Simulation summary

When InAl2PAs2 [I-4m2] (at 1 GPa) is calculated with PET-OMat-S (machine-learned potential), the average lattice thermal conductivity at 300 K is 17.18 W/mK, the lattice thermal conductivity perpendicular to the c axis at 300 K is 20.06 W/mK and the orientation-averaged phonon thermal conductivity at 300 K for isotopically pure material is 17.20 W/mK.